At the r²SCAN+U level, BiFeSbO6 (space group P-3) shows an elastic stiffness C11 of 279 GPa, an elastic stiffness C12 of 125 GPa, an elastic stiffness C13 of 112 GPa, an elastic stiffness C33 of 188 GPa, an elastic stiffness C44 of 89.0 GPa and an elastic stiffness C14 of 1.1 GPa. According to r²SCAN, Ti2NbAuN (space group P4/mmm) has a shortest Ti–N bond length of 2.06 Å, a shortest Nb–N bond length of 2.12 Å and a shortest Nb–Au bond length of 2.92 Å.